formula  space group  system  method  remark  result
Sr2Ru3O8  C2/m  (110) surface, 16.2 Å film  PBEsol  doubtful  electron work function 3.7 eV
RaAgSF  P4/nmm  (100) surface plane, film thickness 4.3 Å  r2SCAN  -  surface energy γ 0.6 J m⁻²
AgCd2AlO4  I-42m  -  HSE06  -  calculated largest spacing between adjacent energy levels near the Fermi level 1.371 eV; calculated ε(lowest unoccupied) − ε(highest occupied) 1.371 eV
Ca2AgAu3Si2S8  P2  -  r²SCAN0  -  calculated band gap 2.8 eV
Zr3RuFe2  P4/mmm  (101) surface, 9.0 Å film  HISS  doubtful: it includes the strain energy of another functional's geometry  surface energy γ 2.2 J m⁻²
MgCo2B2  I4/mmm  (100) surface plane, film thickness 3.4 Å  AM05  -  N(E) within ~0.2 eV of EF 0.719 states/eV per atom
Pd3Ni  -  (0001)-oriented film, t ≈ 9 Å, outermost Pd atoms replaced with Co  r2SCAN  -  electron work function 4.8 eV
CsCr5Se8  C2/m  neutral Cr vacancy (site 3 of 3), 28-atom cell, from the pure elements  PBEsol  doubtful: it relaxed to a cell whose proportions differ from the given one's by over 8%  energy of formation 1.8 eV
VPdS2  P-6m2  (11-20) surface plane, film thickness 9.2 Å  HSEsol  -  N(E) within ~0.2 eV of EF 0.401 states/eV per atom
Al4GaN3As2  P1  -  PET-OMat-S+D3(BJ) (machine-learned potential)  -  formation energy -0.7 eV atom⁻¹
Sc3SiSe  P2_1/m  (001) surface plane, film thickness 15.1 Å  optB86b-vdW  doubtful: it includes the strain energy of another functional's geometry  surface energy γ 1.0 J m⁻²
lanthanum scandate (LaScO3)  P2_1/m  -  SevenNet-l3i5+D3(BJ) (machine-learned potential)  -  incompressibility 91 GPa